- ZnCoGe2O6 (space group P-1, No. 2): r2SCAN+U zz component of the Zn electric-field-gradient tensor in its principal axis system -7.90 ×10²¹ V/m², ηQ(Zn) 0.20, Zn quadrupolar coupling constant CQ (absolute value) 23.3 MHz, highest-frequency Zn NQR line 6.93 MHz, zz component of the Co electric-field-gradient tensor in its principal axis system 9.90 ×10²¹ V/m², ηQ(Co) 0.49
- FrMnAlF6 (space group Imma, No. 74): r2SCAN+U cell volume per atom 15 Å³ per atom
- C22H26O6S (space group Amm2, No. 38): r2SCAN+rVV10 formation energy relative to the convex hull 238 meV atom⁻¹, crystal binding energy relative to isolated atoms 4.75 eV atom⁻¹, calculated density 1.31 g cm⁻³
- Li10Zn4O9 (space group P4_2/nmc, No. 137): r2SCAN shifted to the HSE06 gap n⊥c (λ = 589 nm) 1.78, RI at 589 nm (along c) 1.76